Calculated properties

Crystal; System; lab value; Method; Remark; Result
Zr3GeO8 (103) grown on AlInP2 (100) [zincblende (110)]; -; -; r²SCAN+rVV10; -; "work of separation 1.30 J/m²; shortest distance across 1.61 Å; interface dipole -0.14 eV"
CdSe0.75Te0.25/AlSb heterojunction on a (110) CdSe0.75Te0.25 substrate; -; -; HSE06 + SOC; this method failed a lab check: barrier for electrons; electron barrier from the first layer into the second 1.208 eV
I41/amd TbVO4(100) on P-3m1 HfS2(0001); -; -; r²SCAN+rVV10; -; "work of separation 0.34 J/m²; shortest distance across 2.91 Å; interface dipole 0.30 eV"
GaP (110)/Ge (110), lattice match 3; -; the interface of Ge with GaP: valence band offset 0.8 eV (Ge's edge is the higher, Ge overlayer on f substrate, photoemission), conduction band offset 0.77 eV (GaP's edge is the higher, (110) face, amorphous Ge on GaP(110), photoemission); HSE06; this method missed its lab check; "valence offset (film less substrate) -1.11 eV; conduction offset (film less substrate) 0.39 eV"
4H-SiC (000-1) contacted by LaRh2; -; -; r²SCAN with HSE06 band edges; this method failed its lab check; "electron barrier 1.23 eV; hole barrier 1.91 eV"
GaAs/In0.1875Al0.375Ga0.4375As heterojunction on a (001) GaAs substrate; -; -; HSE06 + SOC; -; "electron barrier from the first layer into the second 0.160 eV; hole barrier from the first layer into the second 0.136 eV; computed first layer's gap 1.304 eV; computed second layer's gap 1.600 eV"
Fm-3m TaC(100) on I41/amd Sn(110); -; -; r²SCAN+rVV10; -; "work of separation 1.21 J/m²; shortest distance across 2.31 Å; contact potential -0.80 eV"
InGaN2 (100) [wurtzite (11-20)] grown on Cu2ZnGeSe4 (001); -; -; r²SCAN+rVV10; -; "work of separation 1.30 J/m²; shortest distance across 1.91 Å; interface dipole 0.14 eV"
Au (111) grown on Sr4As2O (001); -; -; r²SCAN+rVV10; this method failed a lab check: work of separation; work of separation 1.35 J/m²
monolayer GaSe on Ti(10-11); -; -; r²SCAN+rVV10 with HSE06 band edges; "the sheet didn't stay whole; this method failed a lab check: a barrier's change between two contacts, against spectra"; "electron barrier 1.648 eV; hole barrier 1.34 eV"
W (110)/Mo2N (101) stack; -; -; r²SCAN+rVV10; -; "work of separation 4.76 J/m²; work of adhesion (at most twice the metal's surface energy) 4.76 J/m²; contact angle 77 degrees; spacing 1.39 Å"
C impurity on a mixed (Ge,Si) site at the interface between C49-TiSi2(010) and Si0.5Ge0.5(001); 1.62×10¹⁴ per cm²; -; HSE06; "another sort of site lies lower; a lone dopant may differ; an idealized interface; the same calculation in r2SCAN failed its lab check"; "energy relative to the main interface site (in place of Ge, in the interior of Si0.5Ge0.5) 0.75 eV; energy relative to the main interface site (in place of Si, in the third atomic layer of Si0.5Ge0.5) 0.40 eV; energy relative to the main interface site (as an interstitial, in the interface) -0.82 eV; energy relative to the main interface site (in place of Si, in the first atomic layer of C49-TiSi2) 0.00 eV; energy relative to the main interface site (in place of Si, in the interior of C49-TiSi2) 0.80 eV"
CaO2 (001) grown on rhombohedral LaAlO3 (01-12); -; -; r²SCAN+rVV10; -; shortest distance across 2.07 Å
Pb (111)/NaF (001) stack; -; -; r²SCAN+rVV10 with HSE06 band edges; -; electron barrier 3.83 eV
Sr (001)/Ta2Si (112) stack; -; -; r²SCAN+rVV10; -; "work of separation 1.85 J/m²; work of adhesion (at most twice the metal's surface energy) 0.84 J/m²; contact angle 0 degrees; spacing 2.14 Å"
Li (110) grown on Lu2O3 (110); -; -; r²SCAN+rVV10; this method failed a lab check: work of separation; work of separation 1.31 J/m²
crystalline Ag3Ru/a-Al2O3 interface, with 2 O/nm² at the interface; -; -; r2SCAN; a learned potential made the glass; "work function of the parted electrode 5.195 eV; unrelaxed work of separation 1.896 J/m²"
Mg2Ge (110) grown on BP (110); -; -; r²SCAN+rVV10; -; "work of separation 1.57 J/m²; shortest distance across 2.23 Å; interface dipole -1.23 eV"
InAs0.4375Sb0.5625/In0.8125Ga0.1875Sb heterojunction on a (001) InP0.4375Sb0.5625 substrate; -; -; HSE06 + SOC; a layer has next to no gap; "electron barrier from the first layer into the second 0.386 eV; hole barrier from the first layer into the second -0.275 eV; computed first layer's gap 0.021 eV; computed second layer's gap 0.131 eV"
SrZr0.5Sn0.5O3/SrZrO3 on PbSnO3(001); -; -; a dielectric-dependent hybrid + SOC; this method failed a lab check: barrier for electrons; electron barrier from the first layer into the second -0.671 eV
V2AlC (0001) grown on InSe (0001) [P63/mmc]; -; -; r²SCAN+rVV10; -; "shortest distance across 2.39 Å; interface dipole -0.20 eV"
P42/nmc ZrO2(100) on P4/nmm SnO(001); -; -; r²SCAN+rVV10; -; "work of separation 0.43 J/m²; shortest distance across 3.24 Å; interface dipole 0.07 eV"
β-Al0.5Ga1.5O3/β-Al0.75Ga1.25O3 heterojunction on a (001) β-Al0.75Ga1.25O3 substrate; -; -; a dielectric-dependent hybrid + SOC; -; "electron barrier from the first layer into the second 0.237 eV; computed first layer's gap 5.611 eV; computed second layer's gap 5.937 eV"
I-42d AgAlS2(101) on I-42d MgGeP2(101), fit 2; -; -; r²SCAN+rVV10; this method missed its lab check; "valence offset (film less substrate) -0.19 eV; conduction offset (film less substrate) 0.65 eV"